1. ordered Ca0.5Sr0.5TiO3 (space group No. 99): SevenNet-l3i5 (machine-learned potential) ΔE_f -3.1 eV per atom
2. LuScMn2O6 (space group No. 164): PBEsol ΔE_f -2.7 eV per atom
3. BaCaMgTeO6 (space group F-43m): r2SCAN ΔE_f -2.5 eV per atom
4. Ga2AlSbAs2 (space group P3m1): r2SCAN+D3(BJ) (remark: doubtful: it includes the strain energy of another functional's geometry) ΔE_f -0.3 eV per atom